{"compound": "InPd5Ge", "space_group": "P4/mmm", "method": "MACE-MPA-0 (machine-learned potential)", "bulk modulus [GPa]": 137}
{"compound": "KRhTe2", "space_group": "P-3m1", "method": "DFT-r2SCAN", "a-axis length [Å]": 4.100, "lattice parameter c [Å]": 7.766, "density [g/cm^3]": 5.834, "average nearest-neighbour interatomic distance [Å]": 2.901}